the reaction HCOOH* → COOH* + H* on Mo(110) precovered with 10.7 F per nm² (1.12 nm² cell) was studied in rev-vdW-DF2 (remark: this method missed its lab check on clean surfaces' barriers; the layer has a lower arrangement that the search missed; the barrier may be too high, as the path starts above the reactants' lowest state; the layer rearranges into a higher form than its reference, and a lower one may exist; any barrier to entering the layer is left out), where its saddle-point energy with respect to the gaseous reactant equals -0.95 eV.

Within r2SCAN+rVV10//rev-vdW-DF2, the reaction Ru(C6H6)(chd)* → Ru(cyclo[CCHCHCHCHCH])(chd)* + H* on Ru(0001) precovered with 7.5 O per nm² (1.59 nm² cell, chd: 1,3-cyclohexadiene) (remark: the same calculation in rev-vdW-DF2 missed its lab check on clean surfaces' barriers; the barrier may be too high, as the path starts above the reactants' lowest state; any barrier to entering the layer is left out) is found to have a saddle-point energy with respect to the gaseous reactant of -0.72 eV.

Within rev-vdW-DF2, the reaction Rh(acac)3* → Rh(CH3C(O)CHC(CH2)O)(acac)2* + H* on Rh(111) precovered with 1.3 acac per nm² (1.57 nm² cell, acac: acetylacetonate) (remark: this method missed its lab check on clean surfaces' barriers; any barrier to entering the layer is left out) is found to have a saddle-point energy with respect to the gaseous reactant of -1.43 eV.

Within RPBE//rev-vdW-DF2, the reaction Ir(EtCp)(cod)* → Ir(cyclo[C(CHCH3)CHCHCHCH])(cod)* + H* on Ir(111) precovered with 0.6 (EtCp) per nm² (1.61 nm² cell, cod: 1,5-cyclooctadiene) (remark: any barrier to entering the layer is left out) is found to have a saddle-point energy with respect to the gaseous reactant of 1.66 eV.